{"compound": "PbGeSi4N8", "space_group": "Pm", "method": "PBE+D3(BJ)", "remark": "doubtful: it includes the strain energy of another functional's geometry", "formation energy per atom [eV atom⁻¹]": -0.48}
{"compound": "ZrTaC₂", "space_group": "R3̄m", "system": "neutral zirconium-on-tantalum antisite (ZrTa), supercell size: 28 atoms, reference: pure elements", "method": "PET-MAD-S 1.6 (machine-learned potential)", "E_form [eV]": -0.61}
{"compound": "Ir2NiSi6", "space_group": "Immm", "system": "(100) surface, 7.8 Å film", "method": "LDA", "density of electronic states g(E) within roughly 0.2 eV on either side of the Fermi level [states/eV per atom]": 0.380}
{"compound": "Fe₂Ni (0001)", "space_group": "P3̄m1", "system": "d_slab = 4.8 Å", "method": "PBEsol", "work function φ [eV]": 4.17}
{"compound": "InGa₂AlP₄ (010)", "space_group": "Cm", "system": "d_slab = 9.9 Å", "method": "PBE0@PBE", "electron affinity χ [eV]": 3.77}
{"compound": "trigonal Te", "space_group": "P3121", "system": "(0001) surface, 10.0 Å film", "method": "r2SCAN", "work function φ [eV]": 4.67, "expt.": "Te (P3121): work function 4.8 eV (photoelectric)"}
{"compound": "beta-BeO (001)", "system": "d_slab = 6.7 Å", "method": "HSEsol", "electron affinity χ [eV]": 1.35, "expt.": "BeO (P63mc): electron affinity 1.5 eV"}
{"compound": "WCrSe₄", "space_group": "P6̄m2", "system": "bromine-for-selenium substitution (BrSe) (next to 3 W), 1/16 substitution", "method": "PBEsol", "remark": "doubtful: the moment doesn't fit the electron count, so bands are partly filled on this k-mesh", "calculated widest band gap in the vicinity of the Fermi level [eV]": 0.203, "calculated HOMO-LUMO energy gap ΔEHL [eV]": 0.000}
{"compound": "GeSi₇", "space_group": "R3", "system": "neutral germanium-on-silicon antisite (GeSi) (site 2 of 3), periodic cell with 32 atoms", "method": "GFN1-xTB (tight binding)", "density of electronic states g(E) within roughly 0.4 eV on either side of the Fermi level [states/eV per atom]": 0.238}
{"compound": "AgCuIn2Te4", "space_group": "I-4", "method": "PBEsol", "length of lattice vector a [Å]": 6.306, "cell parameter along the c axis [Å]": 12.61}
{"compound": "ScBiSb₂Te₆", "space_group": "Pm", "system": "isolated sheet, 1 layer thick", "method": "PBE+D3(BJ)", "energy of cleavage [J/m2]": 0.45}
{"compound": "Cd₃ZnSe₄", "space_group": "P4̄3m", "method": "PBE+D3(BJ)", "remark": "doubtful: it includes the strain energy of another functional's geometry", "formation energy per atom [eV atom⁻¹]": -0.57}
{"compound": "NaCl-type NaI", "system": "tellurium-for-iodine substitution (TeI), Te doping level: 25%", "method": "WC", "total magnetic moment per cell [Bohr magnetons]": 1, "highest spin magnetic moment among all atomic sites [Bohr magnetons]": 0.701}
{"compound": "gamma-LiAlO₂ (001)", "system": "d_slab = 9.4 Å", "method": "PBE", "ionisation energy [eV]": 6.40}
{"compound": "ZrTi₄N₅ (001)", "space_group": "I4/m", "system": "d_slab = 4.3 Å", "method": "r2SCAN", "density of electronic states g(E) within roughly 0.2 eV on either side of the Fermi level [states/eV per atom]": 0.459}
{"compound": "CoNiCu₂", "space_group": "Cm", "system": "platinum-for-nickel substitution (PtNi) (next to 4 Co, 6 Cu and 2 Ni), Pt doping level: 25%", "method": "PBE", "density of electronic states g(E) within roughly 0.4 eV on either side of the Fermi level [states/eV per atom]": 0.995, "spin polarisation in the vicinity of the Fermi level [%]": -60.27, "total magnetic moment per cell [Bohr magnetons]": 8.034, "highest spin magnetic moment among all atomic sites [Bohr magnetons]": 1.733}